Simulation summary

compound & symmetry & theory & enthalpy of formation [eV/atom] \\
\hline
monoclinic NaInCl₃ & No. 4 & r2SCAN meta-GGA & -1.58 \\
tetragonal Tc₃Co₄Si & No. 139 & r2SCAN meta-GGA & 0.01 \\
cubic Ga₈BiAs₇ & No. 216 & r²SCAN+rVV10 & -0.35 \\
orthorhombic ZnBeO₂ & No. 33 & HSEsol & -2.24 \\
CaNdAl3O7 & Cmm2 & r2SCAN meta-GGA & -3.42 \\
tetragonal Mg₂ZnN₂ & No. 139 & HSE06 hybrid DFT & -0.55 \\
Ca2PbSiN4 & I-42m & r2SCAN meta-GGA & -0.59 \\
tetragonal Zr₄Cu₃ & No. 139 & r2SCAN meta-GGA & -0.11 \\
cubic GdRhTe & No. 216 & r2SCAN meta-GGA & -1.21 \\
rhombohedral In₂Ti₆Si₂O(PO₄)₁₂ & No. 148 & r2SCAN meta-GGA & -2.68 \\
cubic La₃PbN & No. 221 & r²SCAN+rVV10 & -1.13 \\
tetragonal MgSnP₂ & No. 122 & r2SCAN meta-GGA & -0.41 \\
orthorhombic HfCrB₄ & No. 65 & r2SCAN meta-GGA & -0.70 \\
rhombohedral Bi₂Se₂S & No. 166 & r²SCAN+D4 & -0.45 \\
orthorhombic YCoGa₃Ge & No. 63 & r2SCAN meta-GGA & -0.45 \\
orthorhombic lithium indium sulfide & - & r²SCAN+rVV10 & -1.12 \\
paramelaconite (Cu₄O₃) & - & r2SCAN meta-GGA & -0.65 \\
orthorhombic Tl₂Ag₂GeTe₄ & No. 42 & r²SCAN+rVV10 & -0.19 \\
orthorhombic TbNiGe & No. 62 & r2SCAN meta-GGA & -0.84 \\
rhombohedral BaLaMgRuO₆ & No. 146 & r2SCAN meta-GGA & -2.65 \\
SrInON & Pca21 & HSE06 hybrid DFT & -1.21 \\
tetragonal Nb₂RuB₂ & No. 128 & DFT (PBEsol) & -0.67 \\
Ta3Ni7 & P-1 & r²SCAN+rVV10 & -0.31 \\
CaCd2BeO4 & I-42m & r2SCAN meta-GGA & -2.02 \\